DFT results

- ZrAu7 (Fm-3m): HSE06 energy of formation -0.06 eV per atom
- Al2H2FBr3 (P3m1): LDA (remark: doubtful: it includes the strain energy of another functional's geometry) energy of formation -1.03 eV per atom
- NaClF (I4/mmm): BEEF-vdW energy of formation -1.89 eV per atom
- Ti₂U (Fd-3m): optPBE-vdW (remark: doubtful: it includes the strain energy of another functional's geometry) energy of formation 0.31 eV per atom
- HgAu₂SiSeTe₃ (P1): vdW-DF-cx (remark: doubtful: it includes the strain energy of another functional's geometry) energy of formation 0.10 eV per atom
- NiPdLa₂Sb₂ (P-6m2): HSE06 energy of formation -1.21 eV per atom
- GaNi₅P (P4/mmm): MACE-MPA-0 (machine-learned potential) energy of formation -0.42 eV per atom
- TaMg₂N₃ (Cmce): PET-OMat-S (machine-learned potential) energy of formation -0.83 eV per atom